Compound; System; Functional; Remark; Stable charge state for EF from EV to EC in Si₀.₇₅Ge₀.₂₅ [e]
Si dangling bond (backed by two Ge and one O) with added H near the interface of HfO2/SiO2 on Si0.75Ge0.25(001) strained to Si; 0.4 Å into Si₀.₇₅Ge₀.₂₅ from interface 4, bottom Si₀.₇₅Ge₀.₂₅ (001) face / SiO₂; HISS; "one site in one model; shallow levels aren't counted; a lower structure may be missing"; 0.00
O dangling bond (backed by one Si) with added H near the interface of SiO2 on Si0.75Ge0.25(001) strained to Si; 5.4 Å from interface 1 on the amorphous SiO₂ side; HISS; "one site in one model; shallow levels aren't counted; a lower structure may be missing"; 0.00